Simulation summary

At the HSE06 level, Ba4PCl5 (#71) shows a theoretical band gap of 2.36 eV.
According to PBE0+SOC, CaTiO3 (#148) has a theoretical smallest direct gap of 6.202 eV. In experiments on CaTiO3 (orthorhombic perovskite, Pnma), the smallest direct gap is 3.5 eV (Gamma-Gamma, approximate).
According to PBEsol, Cs2Li3AgCl4I2 (#1) has a volume of 31.0 Å³/atom.
At the PBEsol level, K2CaIBr3 (#8) (+1% axial strain in the [010] direction) shows a static permittivity of 7.8.
At the PBEsol level, cubic perovskite CsTaO3 shows a Poisson's ratio (Hill average) of 0.230, a longitudinal speed of sound in a polycrystal of 6.455 km/s, a transverse speed of sound in a polycrystal of 3.821 km/s and an elastic Debye temperature of 526.6 K.
According to PET-OMat-S (machine-learned potential), Gd2Co2Si5Ge (#38) has a volume of 16.2 Å³/atom.
According to WC, BaGa (#12) has a volume of 36.4 Å³/atom.
At the HISS level, TiTaAgAl (#47) shows a lowest optical phonon at the zone centre (negative if imaginary) of 133.8 cm⁻¹.